First-principles data

At the GLLB-SC level, monoclinic aluminum gallium selenide Al$_3$GaSe$_6$ in Cm ((001) biaxial strain, ε = +1.5%) shows a computed band gap of 3.45 eV.